low-density non-crystalline InGaZnO4 (mass density 5.53 g/cm³), H atom (of a hydroxyl; nearest O at 0.981 and 2.05 Å; its O has Ga at 2.03 Å (which has 5 O), In at 2.08 Å (4 O)) at interstitial H (charge +1; as a hydroxyl; nearest metals Ga at 2.4 Å, In at 2.7 Å, Ga at 2.8 Å, Zn at 2.9 Å and In at 3.5 Å); HSE06 on r2SCAN geometries (remark: such values missed their lab check, which had only other elements; a learned potential made the glass); quadrupole coupling C_Q of ²H 0.253 MHz; field-gradient asymmetry η 0.10
amorphous 2:1:3 indium-gallium-zinc oxide, H atom (of a hydroxyl; nearest O at 1.014 and 1.52 Å; its O has Zn at 1.98 Å (which has 4 O), In at 2.16 Å (5 O), Zn at 2.33 Å (4 O)) at an O vacancy holding two H (charge +2; as one H on metal and a hydroxyl; the missing O was bonded to 1 In and 2 Zn; nearest metals Zn at 1.9 Å, In at 2.2 Å, Zn at 2.4 Å, In at 3.1 Å and Zn at 3.6 Å); HSE06 on r2SCAN geometries (remark: such values missed their lab check, which had only other elements; a learned potential made the glass); quadrupole coupling C_Q of ²H 0.155 MHz; field-gradient asymmetry η 0.09